tetragonal perovskite PbVO3 by r2SCAN+DMFT at 600 K with no U on the anions => optical absorption edge of the insulator at α = 5 μm⁻¹ from dynamical mean-field theory 3.4 eV, solar-weighted absorptance of the 200-nm-thick insulator film from dynamical mean-field theory 40 %, α_DMFT(λ = 633 nm) 3.7 per μm, DMFT reflectance at 633 nm 19 %
vanadium(II) oxide (VO) (space group Pmmn) by r2SCAN+DMFT at 600 K with no U on the anions => optical absorption edge of the insulator at α = 5 μm⁻¹ from dynamical mean-field theory 2.4 eV, solar absorptance αs of a 200 nm thick film (DMFT) 25.3 %, α_DMFT(λ = 633 nm) 1.0 per μm, DMFT reflectance at 633 nm 20 %, Eg (paramagnetic, DMFT optics) 2.0 eV
SrCoGe2O6 (space group C2/c) by PBEsol+DMFT at 600 K with no U on the anions => optical absorption edge of the insulator at α = 5 μm⁻¹ from dynamical mean-field theory 3.6 eV, α_DMFT(λ = 633 nm) 0.1 per μm, DMFT reflectance at 633 nm 11 %, Eg (paramagnetic, DMFT optics) 1.5 eV, solar-weighted absorptance of the 200-nm-thick insulator film from dynamical mean-field theory 5 %
Fe2O3 (space group Ia-3) by PBEsol+DMFT at 600 K with no U on the anions => optical absorption edge of the insulator at α = 5 μm⁻¹ from dynamical mean-field theory 3.3 eV, α_DMFT(λ = 633 nm) 0.0 per μm, DMFT reflectance at 633 nm 11 %, Eg (paramagnetic, DMFT optics) 3.1 eV, solar-weighted absorptance of the 200-nm-thick insulator film from dynamical mean-field theory 4 %; vs experimental value: band gap 1.9 eV (β)
V(PO4)(OH) (space group P-1) by r2SCAN+DMFT at 600 K with no U on the anions => optical absorption edge of the insulator at α = 5 μm⁻¹ from dynamical mean-field theory 2.8 eV, solar-weighted absorptance of the 200-nm-thick insulator film from dynamical mean-field theory 24 %, α_DMFT(λ = 633 nm) 0.7 per μm, DMFT reflectance at 633 nm 14 %
CaMnTe2 (space group P-4m2) by r2SCAN+DMFT at 600 K with no U on the anions => optical absorption edge of the insulator at α = 5 μm⁻¹ from dynamical mean-field theory 2.9 eV, solar absorptance αs of a 200 nm thick film (DMFT) 12.2 %, α_DMFT(λ = 633 nm) 0.0 per μm, DMFT reflectance at 633 nm 17 %, Eg (paramagnetic, DMFT optics) 2.3 eV
MnGaSnO5 (space group Pnnm) by PBEsol+DMFT at 600 K with no U on the anions => optical absorption edge of the insulator at α = 5 μm⁻¹ from dynamical mean-field theory 3.0 eV, α_DMFT(λ = 633 nm) 1.0 per μm, DMFT reflectance at 633 nm 13 %, Eg (paramagnetic, DMFT optics) 1.3 eV, solar-weighted absorptance of the 200-nm-thick insulator film from dynamical mean-field theory 23 %
MnInSiO5 (space group Pnnm) by PBEsol+DMFT at 600 K with no U on the anions => optical absorption edge of the insulator at α = 5 μm⁻¹ from dynamical mean-field theory 3.6 eV, α_DMFT(λ = 633 nm) 0.0 per μm, DMFT reflectance at 633 nm 11 %, Eg (paramagnetic, DMFT optics) 2.0 eV, solar-weighted absorptance of the 200-nm-thick insulator film from dynamical mean-field theory 12 %